Relaxed structures from a DFT study of an Al vacancy near the interface of pseudomorphic Al0.25Ga0.75N on GaN(0001)

They can include metastable forms and reference structures, such as a clean host or a free molecule. Learned potentials proposed many of the starting structures, and made any amorphous part.

A periodic cell (Al39Ga280N320, charge -1, net moment 2 μB), relaxed in HSE06:
639
Lattice="12.7344 11.0283 0 -12.7344 11.0283 0 0 0 25.7721" pbc="T T T"
N 0.001 1.841 0.715
N -4.778 4.595 0.715
N -1.59 4.597 0.715
N 1.589 4.594 0.71
N 4.776 4.588 0.714
N -6.369 7.352 0.67
N -3.188 7.355 0.716
N -0.007 7.354 0.673
N 3.177 7.358 0.714
N -11.141 10.106 0.717
N -7.962 10.106 0.715
N -4.776 10.107 0.715
N -1.597 10.108 0.716
N 1.591 10.11 0.716
N 4.767 10.116 0.724
N 7.973 10.122 0.728
N 11.143 10.111 0.718
N -9.553 12.86 0.673
N -6.369 12.867 0.716
N -3.184 12.863 0.672
N -0.002 12.869 0.715
N 3.18 12.87 0.672
N 6.367 12.87 0.716
N 9.554 12.873 0.672
N -4.775 15.615 0.724
N -1.59 15.622 0.716
N 1.588 15.623 0.716
N 4.776 15.623 0.715
N -3.167 18.388 0.728
N 0.005 18.38 0.673
N 3.185 18.382 0.716
N 6.391 7.367 0.83
Ga -3.181 3.675 1.339
Ga 0.005 3.681 1.346
Ga 3.19 3.678 1.329
Ga -4.781 6.436 1.338
Ga -1.587 6.438 1.338
Ga 1.596 6.439 1.329
Ga 4.82 6.46 1.286
Ga -6.368 9.185 1.338
Ga 0 9.184 1.337
Ga 6.371 9.157 1.328
Ga -1.598 11.949 1.339
Ga 1.596 11.947 1.337
Ga 4.769 11.949 1.342
Ga -11.137 11.951 1.338
Ga -7.965 11.952 1.337
Ga -4.774 11.952 1.337
Ga 7.965 11.956 1.345
Ga 11.139 11.953 1.339
Ga -3.187 14.699 1.342
Ga 3.182 14.699 1.339
Ga -4.804 17.483 1.328
Ga -1.584 17.463 1.346
Ga 1.588 17.464 1.34
Ga 4.78 17.464 1.339
Ga 0 20.213 1.341
Ga -9.551 9.19 1.352
Ga -3.185 9.191 1.351
Ga 3.186 9.179 1.351
Ga 9.55 9.191 1.367
Ga -6.377 14.713 1.351
Ga -0.002 14.704 1.351
Ga 6.366 14.704 1.351
N -3.183 3.678 3.297
N -0.001 3.677 3.302
N 3.181 3.67 3.294
N -4.779 6.435 3.297
N -1.593 6.436 3.297
N 1.584 6.435 3.294
N 4.763 6.427 3.3
N -9.551 9.19 3.305
N -6.368 9.187 3.297
N -3.185 9.19 3.305
N -0.002 9.189 3.297
N 3.182 9.193 3.308
N 6.369 9.218 3.318
N 9.554 9.193 3.316
N -11.142 11.947 3.297
N -7.961 11.946 3.297
N -4.774 11.947 3.297
N -1.593 11.947 3.297
N 1.592 11.95 3.297
N 4.771 11.957 3.3
N 7.964 11.958 3.302
N 11.141 11.95 3.298
N -6.366 14.703 3.308
N -3.179 14.697 3.3
N 0.001 14.704 3.305
N 3.182 14.705 3.297
N 6.367 14.707 3.305
N -4.752 17.45 3.319
N -1.582 17.462 3.302
N 1.592 17.463 3.298
N 4.777 17.463 3.297
N 0.001 20.217 3.299
Ga 0.001 1.84 3.93
Ga -4.775 4.597 3.932
Ga -1.591 4.598 3.93
Ga 1.595 4.598 3.925
Ga 4.772 4.604 3.923
Ga 3.189 7.346 3.923
Ga -6.367 7.353 3.935
Ga -3.184 7.352 3.931
Ga 0.002 7.352 3.931
Ga 6.367 7.353 3.884
Ga -11.144 10.111 3.932
Ga -7.958 10.111 3.931
Ga -4.777 10.111 3.931
Ga -1.59 10.109 3.931
Ga 1.593 10.108 3.93
Ga 4.778 10.112 3.934
Ga 7.955 10.114 3.938
Ga 11.144 10.111 3.935
Ga -9.551 12.869 3.931
Ga -6.368 12.869 3.93
Ga -3.184 12.865 3.935
Ga 0 12.865 3.931
Ga 3.182 12.868 3.935
Ga 6.366 12.866 3.933
Ga 9.552 12.87 3.937
Ga -4.773 15.625 3.934
Ga -1.594 15.623 3.934
Ga 1.592 15.625 3.933
Ga 4.774 15.624 3.932
Ga -3.182 18.376 3.938
Ga 0.002 18.381 3.938
Ga 3.184 18.38 3.933
N 0 1.839 5.889
N -4.776 4.596 5.89
N -1.592 4.597 5.889
N 1.591 4.596 5.887
N 4.774 4.592 5.89
N -6.368 7.352 5.892
N -3.185 7.352 5.89
N -0.002 7.353 5.89
N 3.18 7.354 5.89
N 6.368 7.354 5.875
N -11.142 10.109 5.891
N -7.959 10.109 5.89
N -4.777 10.109 5.89
N -1.593 10.109 5.89
N 1.589 10.112 5.89
N 4.771 10.114 5.896
N 7.963 10.115 5.898
N 11.146 10.112 5.893
N -9.551 12.865 5.89
N -6.368 12.864 5.89
N -3.184 12.865 5.893
N -0.001 12.867 5.89
N 3.182 12.869 5.893
N 6.367 12.868 5.892
N 9.552 12.869 5.894
N -4.774 15.619 5.896
N -1.592 15.623 5.892
N 1.592 15.625 5.891
N 4.775 15.625 5.89
N -3.178 18.383 5.899
N 0.002 18.381 5.895
N 3.184 18.38 5.891
Ga -3.183 3.678 6.524
Ga 0.001 3.678 6.521
Ga 3.184 3.678 6.52
Ga -4.775 6.434 6.524
Ga -1.592 6.434 6.522
Ga 1.593 6.434 6.52
Ga 4.779 6.436 6.508
Ga -9.551 9.191 6.524
Ga -6.368 9.191 6.524
Ga -3.184 9.191 6.523
Ga 0 9.191 6.522
Ga 3.182 9.19 6.521
Ga 6.367 9.186 6.511
Ga 9.552 9.192 6.526
Ga -11.143 11.948 6.523
Ga -7.959 11.948 6.522
Ga -4.777 11.947 6.523
Ga -1.592 11.947 6.524
Ga 1.591 11.947 6.523
Ga 4.775 11.948 6.525
Ga 7.959 11.949 6.526
Ga 11.144 11.949 6.525
Ga -6.369 14.705 6.521
Ga -3.185 14.705 6.525
Ga -0.001 14.704 6.524
Ga 3.183 14.705 6.525
Ga 6.367 14.705 6.525
Ga -4.78 17.464 6.511
Ga -1.592 17.462 6.527
Ga 1.592 17.462 6.526
Ga 4.775 17.462 6.525
Ga 0 20.22 6.526
N -3.184 3.678 8.481
N -0.001 3.677 8.482
N 3.182 3.676 8.479
N -4.776 6.434 8.481
N -1.593 6.434 8.48
N 1.59 6.433 8.479
N 4.775 6.434 8.473
N -9.551 9.19 8.484
N -6.368 9.19 8.481
N -3.185 9.19 8.483
N -0.001 9.191 8.48
N 3.182 9.191 8.483
N 6.367 9.191 8.476
N 9.552 9.192 8.486
N -11.144 11.947 8.48
N -7.96 11.946 8.48
N -4.776 11.947 8.481
N -1.592 11.947 8.481
N 1.591 11.948 8.481
N 4.775 11.95 8.482
N 7.958 11.95 8.483
N 11.142 11.948 8.482
N -6.368 14.703 8.483
N -3.183 14.704 8.482
N 0 14.704 8.484
N 3.183 14.706 8.482
N 6.366 14.706 8.484
N -4.776 17.462 8.476
N -1.591 17.461 8.484
N 1.592 17.462 8.482
N 4.775 17.462 8.482
N 0 20.219 8.483
Ga 0 1.838 9.115
Ga -4.775 4.597 9.117
Ga -1.593 4.596 9.115
Ga 1.592 4.596 9.113
Ga 4.773 4.598 9.109
Ga -6.368 7.353 9.114
Ga -3.184 7.351 9.116
Ga 0 7.352 9.111
Ga 3.184 7.35 9.109
Ga 6.366 7.353 9.105
Ga -11.144 10.111 9.116
Ga -7.959 10.11 9.116
Ga -4.777 10.11 9.116
Ga -1.591 10.11 9.115
Ga 1.59 10.11 9.114
Ga 4.777 10.109 9.111
Ga 7.956 10.11 9.112
Ga 11.143 10.111 9.117
Ga -9.551 12.867 9.111
Ga -6.368 12.866 9.114
Ga -3.184 12.866 9.113
Ga -0.001 12.865 9.116
Ga 3.183 12.867 9.114
Ga 6.366 12.866 9.117
Ga 9.55 12.867 9.114
Ga -4.776 15.626 9.111
Ga -1.593 15.624 9.117
Ga 1.592 15.624 9.117
Ga 4.773 15.625 9.117
Ga -3.186 18.379 9.113
Ga -0.001 18.381 9.115
Ga 3.183 18.38 9.117
N -0.001 1.836 11.073
N -4.774 4.597 11.075
N -1.595 4.597 11.073
N 1.593 4.596 11.071
N 4.772 4.597 11.069
N -3.185 7.349 11.074
N 3.182 7.349 11.069
N -6.368 7.352 11.069
N -0.002 7.352 11.066
N 6.366 7.353 11.063
N -11.145 10.111 11.074
N -7.958 10.11 11.074
N -4.779 10.11 11.074
N -1.591 10.111 11.073
N 1.588 10.111 11.072
N 4.777 10.111 11.071
N 7.955 10.111 11.072
N 11.145 10.111 11.075
N -9.552 12.866 11.067
N -6.368 12.863 11.072
N -3.185 12.866 11.068
N -0.001 12.864 11.074
N 3.182 12.867 11.069
N 6.366 12.865 11.075
N 9.55 12.867 11.069
N -4.774 15.625 11.07
N -1.595 15.625 11.074
N 1.593 15.625 11.075
N 4.772 15.625 11.075
N -3.184 18.378 11.072
N 0 18.381 11.07
N 3.183 18.378 11.075
Ga -3.184 3.674 11.711
Ga -0.001 3.677 11.698
Ga 3.183 3.674 11.707
Ga -4.778 6.435 11.712
Ga -1.591 6.434 11.71
Ga 1.589 6.435 11.707
Ga 4.777 6.435 11.705
Ga -9.552 9.191 11.7
Ga -6.368 9.188 11.712
Ga -3.185 9.19 11.7
Ga -0.001 9.188 11.709
Ga 3.183 9.19 11.695
Ga 6.366 9.188 11.707
Ga 9.549 9.19 11.697
Ga -11.142 11.949 11.71
Ga -7.962 11.948 11.709
Ga -4.775 11.948 11.71
Ga -1.595 11.948 11.711
Ga 1.592 11.948 11.71
Ga 4.772 11.948 11.709
Ga 7.96 11.948 11.71
Ga 11.14 11.949 11.711
Ga -6.369 14.705 11.695
Ga -3.185 14.702 11.709
Ga -0.001 14.704 11.7
Ga 3.182 14.702 11.712
Ga 6.366 14.705 11.7
Ga -4.779 17.463 11.706
Ga -1.591 17.463 11.71
Ga 1.589 17.463 11.712
Ga 4.776 17.463 11.712
Ga -0.001 20.217 11.711
N -0.002 3.676 13.646
N -9.552 9.19 13.648
N -3.185 9.19 13.648
N 3.182 9.191 13.643
N 9.55 9.191 13.646
N -6.369 14.703 13.643
N -0.001 14.704 13.648
N 6.366 14.705 13.648
N -3.185 3.642 13.672
N 3.181 3.64 13.667
N -4.807 6.451 13.673
N -1.564 6.45 13.671
N 1.559 6.45 13.667
N 4.804 6.451 13.666
N -6.369 9.155 13.672
N -0.002 9.155 13.669
N 6.366 9.156 13.668
N -11.114 11.964 13.671
N -7.991 11.964 13.67
N -4.746 11.964 13.67
N -1.623 11.964 13.671
N 1.62 11.965 13.67
N 4.744 11.965 13.67
N 7.988 11.965 13.671
N 11.111 11.965 13.671
N -3.185 14.669 13.67
N 3.182 14.67 13.672
N -4.807 17.479 13.667
N -1.563 17.479 13.671
N 1.561 17.479 13.673
N 4.804 17.479 13.673
N -0.001 20.184 13.671
Ga -0.001 1.84 14.288
Ga -4.778 4.594 14.29
Ga -1.591 4.594 14.289
Ga 1.589 4.594 14.285
Ga 4.775 4.594 14.283
Al -6.369 7.352 14.276
Ga -3.185 7.354 14.289
Al -0.002 7.352 14.272
Ga 3.182 7.354 14.283
Al 6.365 7.352 14.27
Ga -11.142 10.109 14.289
Ga -7.962 10.108 14.289
Ga -4.775 10.108 14.289
Ga -1.595 10.108 14.288
Ga 1.591 10.108 14.285
Ga 4.772 10.108 14.284
Ga 7.958 10.108 14.285
Ga 11.14 10.109 14.287
Al -9.552 12.866 14.272
Ga -6.369 12.867 14.285
Al -3.185 12.866 14.273
Ga -0.002 12.868 14.289
Al 3.182 12.866 14.274
Ga 6.366 12.868 14.287
Al 9.55 12.867 14.274
Ga -4.779 15.622 14.284
Ga -1.592 15.622 14.287
Ga 1.589 15.622 14.289
Ga 4.776 15.622 14.29
Ga -3.186 18.382 14.285
Al -0.001 18.381 14.274
Ga 3.182 18.382 14.29
N -0.001 1.873 16.244
N -4.807 4.577 16.245
N -1.563 4.577 16.244
N 1.559 4.577 16.238
N 4.803 4.576 16.236
N -6.369 7.351 16.17
N -3.186 7.387 16.244
N -0.003 7.352 16.165
N 3.18 7.387 16.236
N 6.365 7.352 16.163
N -11.114 10.091 16.244
N -7.991 10.091 16.244
N -4.747 10.091 16.244
N -1.625 10.091 16.244
N 1.618 10.093 16.239
N 4.743 10.093 16.239
N 7.987 10.092 16.241
N 11.112 10.093 16.242
N -9.553 12.865 16.166
N -6.369 12.898 16.239
N -3.186 12.865 16.167
N -0.003 12.901 16.244
N 3.181 12.867 16.168
N 6.365 12.902 16.242
N 9.55 12.867 16.168
N -4.807 15.605 16.239
N -1.563 15.605 16.242
N 1.559 15.606 16.245
N 4.804 15.605 16.246
N -3.185 18.415 16.241
N -0.001 18.38 16.169
N 3.182 18.415 16.245
Ga -3.184 3.668 16.85
Al -0.001 3.677 16.845
Ga 3.181 3.667 16.845
Ga -1.586 6.437 16.849
Ga 1.582 6.436 16.845
Ga 4.779 6.436 16.843
Al -9.553 9.19 16.846
Ga -6.369 9.182 16.85
Al -3.186 9.19 16.845
Ga -0.002 9.181 16.848
Al 3.18 9.19 16.837
Ga 6.364 9.181 16.845
Al 9.55 9.191 16.838
Ga -11.136 11.952 16.849
Ga -7.968 11.952 16.848
Ga -4.771 11.951 16.848
Ga -1.601 11.951 16.849
Ga 1.596 11.951 16.848
Ga 4.766 11.952 16.846
Ga 7.964 11.953 16.846
Ga 11.134 11.952 16.849
Al -6.37 14.702 16.837
Ga -3.185 14.695 16.845
Al -0.003 14.704 16.845
Ga 3.181 14.695 16.85
Al 6.366 14.704 16.846
Ga -4.786 17.465 16.844
Ga -1.586 17.464 16.846
Ga 1.583 17.465 16.85
Ga -0.002 20.21 16.849
Ga -4.784 6.437 16.85
Ga 4.781 17.465 16.85
N -0.001 3.676 18.736
N -9.553 9.189 18.737
N -3.186 9.189 18.736
N 3.177 9.193 18.722
N 9.552 9.192 18.727
N -6.369 14.699 18.722
N -0.003 14.704 18.737
N 6.365 14.704 18.738
N -3.185 3.639 18.806
N 3.179 3.636 18.796
N 1.554 6.45 18.796
N -4.81 6.451 18.806
N -1.562 6.452 18.804
N 4.803 6.45 18.793
N -6.37 9.152 18.806
N -0.003 9.152 18.802
N 6.364 9.153 18.8
N -11.112 11.965 18.804
N -7.994 11.965 18.803
N -4.745 11.964 18.803
N -1.626 11.965 18.805
N 1.621 11.967 18.804
N 4.74 11.97 18.8
N 7.99 11.969 18.801
N 11.109 11.966 18.805
N -3.183 14.664 18.799
N 3.181 14.667 18.806
N -4.81 17.479 18.8
N -1.559 17.479 18.801
N 1.558 17.48 18.806
N 4.806 17.479 18.806
N -0.002 20.181 18.805
Ga 0 1.847 19.412
Ga -4.784 4.59 19.412
Ga -1.584 4.592 19.412
Ga 1.587 4.593 19.414
Ga 4.779 4.587 19.406
Al 6.358 7.348 19.401
Al -6.369 7.351 19.411
Ga -3.185 7.359 19.412
Al 0 7.351 19.41
Ga 3.178 7.361 19.406
Ga -11.137 10.106 19.412
Ga -7.968 10.106 19.412
Ga -4.771 10.105 19.412
Ga -1.6 10.104 19.412
Ga 1.596 10.104 19.41
Ga 4.758 10.106 19.398
Ga 7.967 10.107 19.4
Ga 11.134 10.106 19.411
Al -9.553 12.868 19.41
Ga -6.37 12.874 19.41
Al -3.186 12.865 19.409
Ga -0.003 12.873 19.412
Al 3.18 12.866 19.41
Ga 6.364 12.872 19.412
Al 9.55 12.867 19.41
Ga -4.787 15.611 19.398
Ga -1.589 15.619 19.412
Ga 1.582 15.619 19.412
Ga 4.78 15.618 19.412
Ga -3.183 18.39 19.4
Al -0.002 18.38 19.409
Ga 3.182 18.388 19.412
N 4.81 4.56 21.341
N 6.358 7.348 21.293
N -6.37 7.35 21.299
N -0.005 7.352 21.296
N 3.17 7.402 21.341
N 4.731 10.093 21.348
N -9.554 12.863 21.296
N -3.187 12.864 21.297
N 3.179 12.867 21.298
N 9.55 12.867 21.298
N -4.813 15.595 21.348
N -0.002 18.38 21.298
N 0 1.876 21.368
N -4.81 4.575 21.369
N -1.56 4.577 21.368
N 1.561 4.578 21.367
N -3.187 7.388 21.368
N -11.112 10.089 21.368
N -7.994 10.087 21.368
N -4.746 10.088 21.368
N -1.629 10.09 21.368
N 1.617 10.095 21.366
N 7.996 10.092 21.352
N 11.11 10.092 21.369
N -6.369 12.897 21.366
N -0.005 12.905 21.369
N 6.365 12.9 21.369
N -1.565 15.606 21.369
N 1.555 15.604 21.369
N 4.805 15.603 21.369
N -3.181 18.423 21.352
N 3.182 18.416 21.369
Ga 6.359 9.17 21.921
Ga -4.798 17.466 21.922
Ga -3.182 3.668 21.974
Al 0.005 3.68 21.976
Ga 3.191 3.672 21.985
Ga -4.785 6.436 21.974
Ga -1.583 6.439 21.975
Ga 1.591 6.443 21.985
Ga 4.761 6.426 22.012
Al -9.553 9.189 21.975
Ga -6.37 9.181 21.974
Al -3.187 9.189 21.975
Ga -0.003 9.178 21.973
Al 3.178 9.185 21.971
Al 9.549 9.19 21.969
Ga 4.762 11.946 21.975
Ga 7.966 11.948 21.974
Ga -11.134 11.953 21.975
Ga -7.971 11.952 21.973
Ga -4.772 11.951 21.975
Ga -1.603 11.95 21.974
Ga 1.595 11.95 21.975
Ga 11.136 11.954 21.974
Al -6.376 14.704 21.971
Ga -3.193 14.695 21.975
Al -0.006 14.705 21.976
Ga 3.18 14.694 21.974
Al 6.365 14.701 21.976
Ga -1.59 17.468 21.974
Ga 1.582 17.465 21.973
Ga 4.781 17.464 21.974
Ga -0.001 20.209 21.974
N 6.369 9.466 23.828
N -4.539 17.327 23.829
N -3.182 3.645 23.93
N 3.166 3.6 23.93
N -0.004 3.676 23.867
N 4.648 6.361 23.86
N -4.816 6.452 23.93
N -1.573 6.456 23.93
N 1.517 6.457 23.93
N -6.37 9.147 23.93
N -9.552 9.186 23.868
N -3.19 9.189 23.868
N -0.011 9.152 23.929
N 3.168 9.193 23.863
N 9.559 9.196 23.867
N -11.115 11.954 23.931
N -7.998 11.956 23.929
N -4.745 11.962 23.931
N -1.627 11.962 23.93
N 1.62 11.969 23.931
N 4.727 11.986 23.93
N 8.005 11.989 23.93
N 11.11 11.971 23.931
N -3.177 14.645 23.93
N -6.374 14.691 23.862
N -0.003 14.704 23.869
N 3.178 14.671 23.93
N 6.365 14.705 23.869
N -1.535 17.481 23.93
N 1.563 17.481 23.93
N 4.809 17.479 23.93
N 0.001 20.176 23.931
Ga 0.004 1.848 24.532
Ga -4.781 4.593 24.533
Ga -1.583 4.598 24.532
Ga 1.598 4.6 24.521
Ga 4.77 4.627 24.523
Ga 3.208 7.333 24.523
Al -6.369 7.351 24.543
Ga -3.191 7.357 24.534
Al -0.011 7.352 24.544
Ga -11.138 10.103 24.535
Ga -7.965 10.104 24.533
Ga -4.775 10.106 24.534
Ga -1.6 10.104 24.534
Ga 1.589 10.1 24.533
Ga 11.149 10.115 24.537
Al -9.557 12.858 24.544
Ga -6.378 12.87 24.533
Al -3.184 12.854 24.544
Ga -0.005 12.87 24.534
Al 3.173 12.874 24.544
Ga 6.364 12.87 24.534
Al 9.559 12.88 24.545
Ga -1.593 15.619 24.534
Ga 1.583 15.622 24.534
Ga 4.778 15.619 24.533
Al 0.012 18.38 24.546
Ga 3.186 18.384 24.534
Ga 4.713 10.12 24.562
Ga 8.013 10.135 24.57
Ga -4.799 15.566 24.562
Ga -3.137 18.415 24.57
